Calculated properties

According to r2SCAN+rVV10, Ba2SiSe4 [P21/c] has a formation energy of -1.69 eV per atom.